Calculated properties

crystal, symmetry, case, theory, remark, result
the gas-phase ligand exchange GaH2F + SiH4 → GaH3 + SiH3F, -, -, transition-state theory with Eckart tunneling on r²SCAN-D4//ωB97X-D3(BJ), not checked against measurements, "log10 of the rate constant in cm³ molecule⁻¹ s⁻¹ (100 °C, high-pressure limit) -15.1; log10 of the rate constant in cm³ molecule⁻¹ s⁻¹ (200 °C, high-pressure limit) -14.6; log10 of the rate constant in cm³ molecule⁻¹ s⁻¹ (300 °C, high-pressure limit) -14.2; log10 of the rate constant in cm³ molecule⁻¹ s⁻¹ (400 °C, high-pressure limit) -13.9"
shorted metal-ferroelectric-metal structure of Pca2_1 ZrO₂(111) with Ru(0001) as top and bottom electrodes, -, "6 cation planes thick, hcp Ru strained to fit the film, abrupt single-domain model, polarization counted from cubic fluorite, with 1/2 O added for each outermost cation at its top interface", r²SCAN+rVV10, "not checked against measurements; such voltages were far off in lab checks, mostly with the wrong sign", "built-in voltage (top electron barrier minus bottom, at zero displacement field) 0.34 V"
"wz-Zn₀.₆₇Mg₀.₃₃O with Ge and compensating vacancies on 4.17% and 4.17% of the cation lattice sites, respectively", -, "σ = 0, monodomain, single SQS configuration, Zn₂₈Mg₁₆Ge₂O₄₈", PBEsol, not checked against measurements, "piezoelectric constant e33 1.49 C/m²; piezoelectric constant e31 -0.53 C/m²; piezoelectric constant e15 -0.42 C/m²; piezoelectric constant e31,f of a clamped film -1.38 C/m²"
adsorbed SiHCl₂ on Si-terminated CoSi₂(111) carrying 9.0 pre-adsorbed Cl per nm², -, slab cell with a surface area of 1.12 nm², rev-vdW-DF2, may include a further rebuilding of the surface, net Bader charge on the adsorbate -0.06 e; work function change on adsorption -0.27 eV; highest harmonic wavenumber of the adsorbate 2121 cm-1
BAs, F4̄3m, "under uniaxial tension along [210], all other stress components relaxed", r2SCAN, -, true tensile stress (at 15% tensile strain) 30.9 GPa; true tensile stress (at 17.5% tensile strain) 33.2 GPa; true tensile stress (at 20% tensile strain) 34.8 GPa; true tensile stress (at 22.5% tensile strain) 35.7 GPa; true tensile stress (at 25% tensile strain) 35.6 GPa; true tensile stress (at 27.5% tensile strain) 34.9 GPa
H-covered AlN(0001)-2×2 with N adatoms, -, "reaction B(C2H5)3(g) + H* → B(C2H5)2* + C2H6(g) (exchange with a surface group; the molecule's C atom bonds to the surface group's H atom, and the rest of the molecule stays on the surface) at a surface N adatom, 1.00 nm² cell", r²SCAN+rVV10, -, zero-point correction to the activation barrier (from an intermediate) -0.14 eV; zero-point correction to the transition-state energy (relative to the separated reactants) -0.13 eV; zero-point correction to the reaction energy (from the separated reactants to the separated products) -0.04 eV
"Ge(100)-p(2×2) (clean, buckled dimers)", -, "N atom (bonded to 2 H and N) of intact adsorbed N2H4, surface coverage 0.78 nm⁻²", r²SCAN+rVV10, -, bond length N-H 1.02 Å; bond length N-N 1.45 Å; height above the adsorbate-free surface's top heavy atom 1.4 Å
film of SiO₂ on (001) Si₀.₅Ge₀.₅ fully strained to Si, -, Si atom (bonded to 3 O at 1.62 to 1.65 Å and 1 Si at 2.51 Å; 1.3 Å from the defect's centre; 5.3 Å into the amorphous SiO2 from the interface) at an O vacancy (charge 0; 4.5 Å into the amorphous SiO2 from the interface) in a stack, PBEsol ΔSCF on HSE06 geometries, atoms' shifts narrowly missed their lab check; one small model of the interface; the alloy is an ordered stand-in; a final state kept from drawing electrons into an empty level; the frozen core made Si's shifts 12% too large in test molecules, core-level Si 2p binding-energy shift (relative to the same atom without the defect) -0.54 eV; initial-state part of the Si 2p shift (relative to the same atom without the defect) 0.02 eV; final-state (screening) part of the Si 2p shift (relative to the same atom without the defect) -0.56 eV
the second transition state in the aqueous cleavage of the Si-O bond of Si(C6H5)(OH)2-OSiH3 (a cluster model of a low-k film or a silane's monolayer) by HF, -, "3 further explicit waters, etchant at 1 mol/L, associative path; at this point: H transfer", B3LYP-D4/C-PCM, -, Si-O distance (bond to the leaving group) 1.878 Å; magnitude of the imaginary frequency 521 cm-1
"GaN(0001) with three OH and one H₂O per four outermost Ga atoms, one on each", -, "surface Ga atom (bonded to 3 N, and to 2 F of the adsorbate; 1.8 Å below the adsorbate-free surface's top heavy atom) beside reacted MoF6 (turned into F6MoO (with O from the slab, on Ga)), surface coverage 0.95 nm⁻²", r²SCAN+rVV10, "the slab has an unscreened polarization field; the surface is metastable, as it has a lower form; other products may be lower", shortest bond length Ga-N 1.94 Å; longest bond length Ga-N 1.97 Å; shortest bond length Ga-F (to the adsorbate) 2.00 Å; longest bond length Ga-F (to the adsorbate) 2.02 Å
Hf₂Si₂O₅N₂ glass, -, "reaction Si-O + NH3 → Si-NH2 + H-O of one molecule with one Si-O bond, at one Si–O bond, 1.61 Å long, picked to give a low transition state, the attacked Si bound to 3 O and 1 N and the leaving O bound to 1 Si and 1 Hf at 166° to the bond", PBE0-D3(BJ) on r²SCAN+rVV10 geometries, not checked against measurements; a learned potential made the glass; other bonds change too; the search is unsure in glasses with a metal, energy of the molecule beside the bond before it reacts (relative to the free gas and the empty glass) -0.74 eV
HBr/4H-SiC(112̄0) (bare), -, "not dissociated, surface concentration 0.93E14 cm-2", RPBE-D3//r²SCAN+rVV10, "the same calculation in r2SCAN+rVV10 missed its lab check; at best metastable, as a reacted form is lower in r2SCAN+rVV10", adsorption energy (negative if bound) -0.55 eV